Ta2WMoP4 (P-6m2), neutral P-site vacancy (next to 3 Mo and 3 Ta), 32-atom cell | r2SCAN+D3(BJ) | density of states within about 0.4 eV of the Fermi energy 0.465 states/eV per atom
L12 VPd3, Co dopant on a Pd site, 1 in 24 | PBEsol (remark: doubtful) | substitutional energy 0.44 eV
Ga3Bi (P63/mmc), Pb substituting for Bi, 1 in 6 | PBEsol (remark: doubtful) | density of states within about 0.4 eV of the Fermi energy 0.370 states/eV per atom
Ta2TiPt2Se10 (P1), neutral Se-site vacancy (site 3 of 10), 30-atom cell | HSE06+D3(BJ) | density of states within about 0.4 eV of the Fermi energy 0.246 states/eV per atom
MgZn7S5Se3 (Cm), As dopant on a S site (site 3 of 5), 1 in 10 | r2SCAN | lattice parameter a 26.65 Å | lattice parameter b 3.923 Å | cell parameter along the c axis 6.730 Å | average nearest-neighbor distance at the 4-coordinate dopant site 2.412 Å | atomic volume change ΔΩ/Ω0 0.811 %
CdZn4Se3Te2 (Imm2), (010) face, 4.2 Å film | PBEsol | VBM depth below vacuum 5.13 eV
Ga3AlAs4 (P3m1), neutral Al on the Ga site (site 3 of 6), 48-atom cell, from the pure elements | WC (remark: doubtful: it includes the strain energy of another functional's geometry) | E_f -0.31 eV
Ba3AlO5 (I4/mcm), Rb dopant on a Ba site (10-fold site), 1 in 24 | HSE06 | density of states within about 0.4 eV of the Fermi energy 0.607 states/eV per atom
Y2AuCuSi2 (P-6m2) | PET-MAD-S 1.6 (machine-learned potential) | compression modulus 94 GPa
beta-cadmium oxalate, Si dopant on a C site, 25% Si | HSE06 | theoretical largest eigenvalue gap in the neighborhood of the Fermi level 4.075 eV | theoretical highest occupied to lowest unoccupied eigenvalue gap 4.075 eV
Pb3S2Se (Immm) | LAK (remark: doubtful) | reciprocal of the direction-averaged inverse hole effective mass 0.168 m_0
SiGe3C4 (Amm2) | N12 | cell volume per atom 11.8 Å³/atom
ferroelectric lithium tantalate, Re dopant on a Li site, 1 in 8 | PBEsol | substitutional energy 5.11 eV
Cu3AgBr2Cl6 (Cm) | PBEsol+DMFT | maximum dynamically screened moment of a d shell in the paramagnetic state 0.106 Bohr magnetons | max. instantaneous d moment 0.521 Bohr magnetons | quasiparticle mass enhancement 1.055
Cs6Ca6SeI17 (Cm) | HSE06 | theoretical largest eigenvalue gap in the neighborhood of the Fermi level 2.738 eV | theoretical highest occupied to lowest unoccupied eigenvalue gap 1.797 eV | largest atomic spin magnetic moment 0.727 Bohr magnetons
NiAuIn2 (P-3m1) | HISS | density of states within about 0.2 eV of the Fermi energy 0.310 states/eV per atom | average Fermi velocity 11.88 10⁵ m/s
TiIrCuAl (F-43m), neutral Cu vacancy, 32-atom cell | HSE06 | density of states within about 0.4 eV of the Fermi energy 0.570 states/eV per atom
Ta4Mo3 (R3m) | PBEsol | elastic stiffness coefficient c33 343.1 GPa | elastic stiffness coefficient c44 88.26 GPa | Poisson's ratio (Voigt–Reuss–Hill average) 0.360 | polycrystalline longitudinal sound velocity 4.809 km s⁻¹ | transverse acoustic velocity vT in polycrystalline form 2.248 km s⁻¹ | Debye temperature from elastic constants 296.0 K
V3MoGe8 (Immm) | r2SCAN | density of states within about 0.4 eV of the Fermi energy 0.406 states/eV per atom | mixing enthalpy with respect to I4/mmm MoGe2 and I4/mmm VGe2 -2.123 meV atom⁻¹
B20 nickel monosilicide, As dopant on a Ni site, 1 in 16 | rVV10 | density of states within about 0.4 eV of the Fermi energy 0.337 states/eV per atom
Zr5NO2 (C2/c) | r2SCAN+rVV10 | density of states within about 0.4 eV of the Fermi energy 0.448 states/eV per atom
BaTiBi3 (P6_3/mmc), (10-10) face, 6.5 Å film | HSE06 | density of states within about 0.2 eV of the Fermi energy 0.845 states/eV per atom
half-Heusler MgPdSb, (110) face, 6.6 Å film | PBEsol | density of states within about 0.2 eV of the Fermi energy 0.587 states/eV per atom
CaRhBi2 (P4/nmm) | MACE-MPA-0 (machine-learned potential) | lowest q = 0 optical phonon frequency ν_opt (minus sign if imaginary) 26.09 cm⁻¹